{"formula": "Cu7Ni5", "sg": "P3m1", "xc": "MACE-MPA-0 (machine-learned potential)", "volume [Å³ per atom]": 11.5}